{"formula": "RuCu4Al10", "sg": "I4/mmm", "case": "Cd substituting for Al (site 1 of 3), 1 in 20", "xc": "r2SCAN+SOC", "remark": "doubtful: it includes the strain energy of another functional's geometry", "substitution energy E_sub [eV]": 0.81}